First-principles data

Within r2SCAN, Ag<sub>2</sub>Mg(CO<sub>3</sub>)<sub>2</sub> (C2/m) is found to have a volumetric mass density of 4.91 g/cm³.

Ba<sub>2</sub>GaGeN (P2<sub>1</sub>/m) was studied in r²SCAN+rVV10, where its germanium 4s occupation number per atom equals 1.5, its mean energy of the filled germanium 4s states measured from the valence band edge equals -7.72 eV, its germanium 4p occupation number per atom equals 3.5, its mean energy of the filled germanium 4p states measured from the valence band edge equals -1.42 eV, its nitrogen 2p occupation number per atom equals 4.5 and its mean energy of the filled nitrogen 2p states measured from the valence band edge equals -2.16 eV.

Pd<sub>4</sub>AuAl (Cmmm) was studied in r2SCAN, where its real permittivity ε′ at 633 nm equals -8.3 and its ε″(633 nm) equals 18.

Within r2SCAN, CaPb<sub>2</sub>As<sub>2</sub>O<sub>6</sub> (C2/m) is found to have an average atomic basin volume of calcium from Bader analysis of 11.9 Å^3, an average atomic basin volume of lead from Bader analysis of 22.3 Å^3, an average atomic basin volume of arsenic from Bader analysis of 15.9 Å^3 and an average atomic basin volume of oxygen from Bader analysis of 15.1 Å^3.

K3ThPa2O9 (P-3m1) was studied in r2SCAN, where its NN Pa–O separation equals 2.13 Å, its NN Th–O separation equals 2.28 Å and its NN K–O separation equals 3.09 Å.

Tl2Cu2ThSe4 (C2/m) was studied in r²SCAN+rVV10, where its average atomic basin volume of thallium from Bader analysis equals 30.4 Å^3, its average atomic basin volume of copper from Bader analysis equals 14.0 Å^3, its average atomic basin volume of thorium from Bader analysis equals 21.3 Å^3 and its average atomic basin volume of selenium from Bader analysis equals 29.5 Å^3.

Sc3Ir2Ga3 (P-62m) was studied in r2SCAN, where its formation energy from the elements equals -0.8 eV per atom.

Within r2SCAN, HoMg<sub>2</sub> (P6<sub>3</sub>/mmc) is found to have a plasma energy ħω_p of 3.32 eV, a root-mean-square Fermi velocity of 3.52 ×10⁵ m/s, a bulk resistivity × electron mean free path of 16.4 ×10⁻¹⁶ Ω m², a lowest free-carrier plasma energy of 3.12 eV, a ħω_p (max) of 3.41 eV and an electrical resistivity times electron mean free path (ρ·λ) for transport along the best axis of 15.6 ×10⁻¹⁶ Ω m².

MgFeRh<sub>4</sub>Al<sub>2</sub> (P4/mmm) was studied in r2SCAN, where its iron 3d occupation number per atom equals 6.4, its band center ε_3d − E<sub>F</sub> of occupied Fe states equals -3.82 eV, its rhodium 4d occupation number per atom equals 8.5, its band center ε_4d − E<sub>F</sub> of occupied Rh states equals -2.73 eV, its aluminum 3p occupation number per atom equals 2.3 and its band center ε_3p − E<sub>F</sub> of occupied Al states equals -3.70 eV.

Zn<sub>4</sub>P<sub>6</sub>N<sub>12</sub>S (I-43m) was studied in r2SCAN, where its density of states effective mass for electrons equals 0.83 mₑ, its effective density of states in the conduction band at 300 K equals 1.9e+19 cm^-3, its energy separation to the next conduction band equals 0.28 eV, its hole eff. mass equals 2.8 mₑ, its density of states effective mass of holes equals 9.0 mₑ and its effective density of states in the valence band at 300 K equals 6.8e+20 cm^-3.

Within r2SCAN, Ca<sub>2</sub>HfPt<sub>4</sub>Ge<sub>3</sub> (P-4m2) is found to have a CIE L* of 72, a CIELAB a* of 0.00, a CIELAB b* of -2 and a CIELAB chroma C* of 2.

Within r²SCAN+U, BaTi<sub>2</sub>Nb<sub>2</sub>O<sub>6</sub> (P4/mmm) is found to have a partial DOS of Ba 5d states at E<sub>F</sub> per eV and Ba atom of 0.008, a partial DOS of Ti 3d states at E<sub>F</sub> per eV and Ti atom of 0.33, a partial DOS of Nb 4d states at E<sub>F</sub> per eV and Nb atom of 0.36 and a partial DOS of O 2p states at E<sub>F</sub> per eV and O atom of 0.027.